Calculated properties

According to r2SCAN meta-GGA, an O atom (bonded to 1 In, 1 Ga and 1 Zn; 2.71 Å from the defect) at an O vacancy holding one H (charge +1; as H on metal; the missing O was bonded to 1 Ga and 2 Zn; nearest metals Zn at 2.1 Å, Ga at 2.2 Å, Zn at 2.5 Å, Zn at 3.3 Å and Ga at 3.8 Å) in low-density a-InGaZnO<sub>4</sub> (ρ = 5.53 g/cm³) (remark: not checked against measurements; a learned potential made the glass; includes a lasting rearrangement of the glass; without the cell's charged background, about 0.2 eV higher per unit of positive charge; with the core hole its sign may differ) has an initial-state O 1s core-level shift (CLS) from the mean O binding energy in the defect-free film of -0.11 eV and an initial-state O 1s core-level binding energy shift relative to the same atom in the defect-free structure of 0.15 eV.